Computed values

monoclinic Ir3Rh3W2 (Pm)
functional: DFT (r2SCAN)
absorption of a small sphere in water (400 to 700 nm): 5.7 μm²/μm³
absorption of a small sphere in water (700 to 1350 nm): 3.2 μm²/μm³

orthorhombic SeTi (Pnma)
functional: DFT (r2SCAN)
absorption of a small sphere in water (400 to 700 nm): 19 μm²/μm³
absorption of a small sphere in water (700 to 1350 nm): 6.1 μm²/μm³

rhombohedral BPt6Y2 (R-3m)
functional: DFT (r2SCAN)
absorption of a small sphere in water (400 to 700 nm): 12 μm²/μm³
absorption of a small sphere in water (700 to 1350 nm): 4.2 μm²/μm³

tetragonal Dy2Ni2Sn (P4/mbm)
functional: DFT (r2SCAN)
absorption of a small sphere in water (400 to 700 nm): 16 μm²/μm³
absorption of a small sphere in water (700 to 1350 nm): 5.2 μm²/μm³

tetragonal CoRuS2 (P-4m2)
functional: r2SCAN+rVV10
absorption of a small sphere in water (400 to 700 nm): 13 μm²/μm³
absorption of a small sphere in water (700 to 1350 nm): 3.9 μm²/μm³

tetragonal Co2La4Pd (I-42d)
functional: DFT (r2SCAN)
absorption of a small sphere in water (400 to 700 nm): 14 μm²/μm³
absorption of a small sphere in water (700 to 1350 nm): 3.7 μm²/μm³

tetragonal AsBaRu (P4/nmm)
functional: r2SCAN+rVV10
absorption of a small sphere in water (400 to 700 nm): 19 μm²/μm³
absorption of a small sphere in water (700 to 1350 nm): 7.5 μm²/μm³

tetragonal Ni2RhSc3 (P4/mmm)
functional: DFT (r2SCAN)
absorption of a small sphere in water (400 to 700 nm): 21 μm²/μm³
absorption of a small sphere in water (700 to 1350 nm): 7.3 μm²/μm³

B2 MgSc
functional: DFT (r2SCAN)
absorption of a small sphere in water (400 to 700 nm): 24 μm²/μm³
absorption of a small sphere in water (700 to 1350 nm): 7.1 μm²/μm³

hexagonal Al3Nb2Rh (P63/mmc)
functional: DFT (r2SCAN)
absorption of a small sphere in water (400 to 700 nm): 14 μm²/μm³
absorption of a small sphere in water (700 to 1350 nm): 4.9 μm²/μm³

orthorhombic AlGeNi4 (Pmc21)
functional: DFT (r2SCAN)
absorption of a small sphere in water (400 to 700 nm): 22 μm²/μm³
absorption of a small sphere in water (700 to 1350 nm): 4.6 μm²/μm³

Ti3Ni4P4 (Immm)
functional: DFT (r2SCAN)
absorption of a small sphere in water (400 to 700 nm): 14 μm²/μm³
absorption of a small sphere in water (700 to 1350 nm): 5.3 μm²/μm³

PdTi2S4 (Fd-3m)
functional: DFT (r2SCAN)
absorption of a small sphere in water (400 to 700 nm): 23 μm²/μm³
absorption of a small sphere in water (700 to 1350 nm): 5.5 μm²/μm³

η-carbide CNi3W3
functional: DFT (r2SCAN)
absorption of a small sphere in water (400 to 700 nm): 12 μm²/μm³
absorption of a small sphere in water (700 to 1350 nm): 3.1 μm²/μm³

monoclinic Au8Mg2Sb (C2/m)
functional: DFT (r2SCAN)
absorption of a small sphere in water (400 to 700 nm): 16 μm²/μm³
absorption of a small sphere in water (700 to 1350 nm): 2.9 μm²/μm³

orthorhombic Ru3Sc2V (Cmmm)
functional: DFT (r2SCAN)
absorption of a small sphere in water (400 to 700 nm): 9.4 μm²/μm³
absorption of a small sphere in water (700 to 1350 nm): 3.4 μm²/μm³

monoclinic Ba3Pt2Sn4 (C2/m)
functional: DFT (r2SCAN)
absorption of a small sphere in water (400 to 700 nm): 18 μm²/μm³
absorption of a small sphere in water (700 to 1350 nm): 7.2 μm²/μm³

tetragonal Al3Ca2InPt4 (P-4m2)
functional: DFT (r2SCAN)
absorption of a small sphere in water (400 to 700 nm): 30 μm²/μm³
absorption of a small sphere in water (700 to 1350 nm): 3.9 μm²/μm³

orthorhombic CaGa2Sc (Amm2)
functional: DFT (r2SCAN)
absorption of a small sphere in water (400 to 700 nm): 21 μm²/μm³
absorption of a small sphere in water (700 to 1350 nm): 5.7 μm²/μm³

monoclinic Cu2Ni3Zn4 (C2/m)
functional: DFT (r2SCAN)
absorption of a small sphere in water (400 to 700 nm): 22 μm²/μm³
absorption of a small sphere in water (700 to 1350 nm): 4.4 μm²/μm³

orthorhombic CeH3Ir (Cmcm)
functional: DFT (r2SCAN)
absorption of a small sphere in water (400 to 700 nm): 18 μm²/μm³
absorption of a small sphere in water (700 to 1350 nm): 3.4 μm²/μm³

tetragonal Ba2Bi3O2Sr4 (I4/mmm)
functional: r2SCAN+rVV10
absorption of a small sphere in water (400 to 700 nm): 6.1 μm²/μm³
absorption of a small sphere in water (700 to 1350 nm): 9.8 μm²/μm³

ZrNiSiP (P4/nmm)
functional: DFT (r2SCAN)
absorption of a small sphere in water (400 to 700 nm): 14 μm²/μm³
absorption of a small sphere in water (700 to 1350 nm): 4.8 μm²/μm³

tetragonal InMg2Sc (P4/mmm)
functional: DFT (r2SCAN)
absorption of a small sphere in water (400 to 700 nm): 19 μm²/μm³
absorption of a small sphere in water (700 to 1350 nm): 6.7 μm²/μm³

monoclinic Al3Au9Sr (C2/m)
functional: DFT (r2SCAN)
absorption of a small sphere in water (400 to 700 nm): 21 μm²/μm³
absorption of a small sphere in water (700 to 1350 nm): 3.2 μm²/μm³

orthorhombic Au2Ge4Pt2Sr3 (Immm)
functional: DFT (r2SCAN)
absorption of a small sphere in water (400 to 700 nm): 24 μm²/μm³
absorption of a small sphere in water (700 to 1350 nm): 10 μm²/μm³

rhombohedral Rh4Zr3 (R-3)
functional: DFT (r2SCAN)
absorption of a small sphere in water (400 to 700 nm): 11 μm²/μm³
absorption of a small sphere in water (700 to 1350 nm): 4.2 μm²/μm³

tetragonal Hf8Pd3Zn (P4/mmm)
functional: DFT (r2SCAN)
absorption of a small sphere in water (400 to 700 nm): 13 μm²/μm³
absorption of a small sphere in water (700 to 1350 nm): 5.0 μm²/μm³

monoclinic BaGe2Pt2 (C2/c)
functional: DFT (r2SCAN)
absorption of a small sphere in water (400 to 700 nm): 20 μm²/μm³
absorption of a small sphere in water (700 to 1350 nm): 6.4 μm²/μm³

trigonal CV2 (P-3m1)
functional: DFT (r2SCAN)
absorption of a small sphere in water (400 to 700 nm): 11 μm²/μm³
absorption of a small sphere in water (700 to 1350 nm): 4.1 μm²/μm³

C14 Laves phase ScTc2 (P63/mmc)
functional: DFT (r2SCAN)
absorption of a small sphere in water (400 to 700 nm): 11 μm²/μm³
absorption of a small sphere in water (700 to 1350 nm): 3.0 μm²/μm³

cubic AlHfIrNi (F-43m)
functional: DFT (r2SCAN)
absorption of a small sphere in water (400 to 700 nm): 12 μm²/μm³
absorption of a small sphere in water (700 to 1350 nm): 7.2 μm²/μm³